Calculated properties

Q: What does PBEsol+D3(BJ) give for ordered Mg0.5Cd0.5S0.5Te0.5 (#156)?
A: The lowest optical phonon frequency at Γ (imaginary shown as negative) is 33.39 cm^-1.

Q: What does SevenNet-l3i5 (machine-learned potential) give for CdAl4As4S (#160)?
A: The lowest optical phonon frequency at Γ (imaginary shown as negative) is 40.01 cm^-1.

Task: estimate the DFT-r2SCAN result for Ti2Rh2AsP (P-4m2) (on the lattice of Zr2Rh2AsP).
Answer: lowest optical phonon frequency at Γ (imaginary shown as negative) 119.1 cm^-1

Task: estimate the DFT-PBEsol result for YSc2In2N5 (yttrium scandium indium nitride) (#166) ((0001)-plane biaxial strain: -1.5%).
Answer: lowest optical phonon frequency at Γ (imaginary shown as negative) 83.71 cm^-1, directionally averaged lattice thermal conductivity κL at 300 K 10.85 W/m·K, phonon thermal conductivity perpendicular to the c-axis at 300 K 12.85 W/m·K, c-axis phonon thermal conductivity κph at T = 300 K 6.831 W/m·K and mean phonon thermal conductivity κph at 300 K, excluding phonon-isotope scattering 10.86 W/m·K